molecule of C4H6O6 in an aqueous environment, singlet, protonated at alcohol O ×2 and carboxyl O ×2; ligand, in any protonation state: L-tartrate by ωB97M-V/SMD//B3LYP-D4 with no outer waters → minimum donor-atom IAO partial charge -0.63 e, net atomic charge of the most positive H from IAO population analysis 0.438 e
C3H8NO2⁺ in aqueous solution, singlet, protonated at amine N and carboxyl O; ligand, in any protonation state: L-alaninate by ωB97M-V/SMD//B3LYP-D4 with no outer waters → minimum donor-atom IAO partial charge -0.58 e, net atomic charge of the most positive H from IAO population analysis 0.439 e
molecule of H2O2 in an aqueous environment, singlet, protonated at O ×2; ligand, in any protonation state: peroxide by ωB97M-V/SMD//B3LYP-D4 with no outer waters → minimum donor-atom IAO partial charge -0.43 e, net atomic charge of the most positive H from IAO population analysis 0.427 e
water-solvated dianion C3H4O3²⁻, singlet; ligand, in any protonation state: L-lactate by ωB97M-V/SMD//B3LYP-D4 with no outer waters → minimum donor-atom IAO partial charge -1.06 e